DFT-HSE06 gives Ge substituting for In (next to 2 As and 2 P) in In3PAsSb (P-4m2) (1 in 12) (remark: doubtful: it includes the strain energy of another functional's geometry) a substitution energy of 1.46 eV.
vdW-DF gives Si substituting for Zn (12-fold site) in Zr3Zn3N (zirconium zinc nitride) (#227) (1 in every 12 substituted) (remark: doubtful: it includes the strain energy of another functional's geometry) a substitution energy of -0.21 eV.